DFT results

Within HSE06, ordered Sn$_{0.5}$Ge$_{2.5}$N$_{4}$ in F$\bar{4}$3m, No. 216 is found to have a C$_{44}$ of 216.3 GPa, an isotropic Poisson ratio (VRH) of 0.240, an empirically estimated Vickers hardness of 23.11 GPa, an aggregate compressional wave velocity V$_{P}$ of 8.119 km s⁻¹, a polycrystalline transverse sound velocity of 4.746 km s⁻¹ and a θ$_{D}$ from elastic constants of 718.6 K.

Within WC, iron platinum in Pm$\bar{3}$m, No. 221 (remark: not the ground state) is found to have a net spin moment of 1.70 μ_B/atom. In experiments on FePt (L1_0, P4/mmm), the saturation moment per atom is 1.7 μB (approximate value, magnetometry).

GeO$_{3}$Si in Pm$\bar{3}$m, No. 221 was studied in rev-vdW-DF2+U, where its median optical transition energy E$_{med}$ equals 5.920 eV.

Within BLYP, As$_{3}$H$_{4}$MnNS$_{6}$ in R3, No. 146 (under biaxial strain of +1.5% in the (0001) plane) is found to have a net spin moment of 0.33 μ_B/atom.